fluorinated monoclinic HfO2(-111), with 18.3 F per nm², surface Hf atom (bonded to 3 O and 4 F, and to Cl of the adsorbate; 1.8 Å below the adsorbate-free surface's top heavy atom) beside intact adsorbed HfCl4, coverage 0.76 per nm² by r2SCAN+rVV10 (remark: the surface is metastable, as it has a lower form; partly dissociated, with a bond stretched by over 18%; a bond of the surface opens) → distance from Hf to its nearest bonded O neighbour 1.99 angstrom, longest Hf–O bond length 2.13 angstrom, distance from Hf to its nearest bonded F neighbour 2.18 angstrom, longest Hf–F bond length 2.36 angstrom, Hf–Cl(ads) bond length 2.49 angstrom